- inverse spinel nickel gallate [No. 91]: r2SCAN+U volume per atom 10 Å^3/atom
- Cu3TaTe2S2 [Cmm2]: r2SCAN volume per atom 24 Å^3/atom
- Y2CuB4O10 [No. 14]: r2SCAN volume per atom 9 Å^3/atom
- AgScTe2 [No. 164]: r2SCAN+rVV10 volume per atom 26 Å^3/atom